Pu$_3$RbCs$_2$F$_{12}$ in R-3m by r2SCAN+U -> opposite-spin valence band edge below the VBM 4.09 eV, energy of the other spin channel's band edge above the conduction band minimum 0.28 eV
IrInSe$_3$ in C2/m by r²SCAN -> m$_e$* (DOS) 0.49 m_0, effective DOS N$_c$ (T = 300 K) 8.6e+18 cm⁻³, energy separation to the next conduction band 0.83 eV, effective mass of holes 1.5 m_0, hole DOS mass m$_{dh}$ 1.7 m_0, effective density of states at the valence band edge at 300 K 5.6e+19 cm⁻³